First-principles data

When NaLaSn2(P2S6)2 (P1, No. 1) (gap: HSE06, wavelength: 1550, thickness: 500) is calculated with r2SCAN with independent particles and HSE06's gap, at 1550 nm, the refractive index at 1550 nm, if that lies below the direct gap is 2.56 and the birefringence at 1550 nm, if that lies below the direct gap is 0.086.

When Na4GaAlTa2O10 (Pmc2_1, No. 26) (gap: HSE06, wavelength: 1550, thickness: 500) is calculated with r2SCAN with independent particles and HSE06's gap, at 1550 nm, the refractive index at 1550 nm, if that lies below the direct gap is 1.87 and the birefringence at 1550 nm, if that lies below the direct gap is 0.007.

We ran r2SCAN with independent particles and HSE06's gap, at 1550 nm on Ga2GeTe (I-42d, No. 122) (gap: HSE06, wavelength: 1550, thickness: 500) and found that its refractive index at 1550 nm, if that lies below the direct gap is 3.64 and its birefringence at 1550 nm, if that lies below the direct gap is 0.031.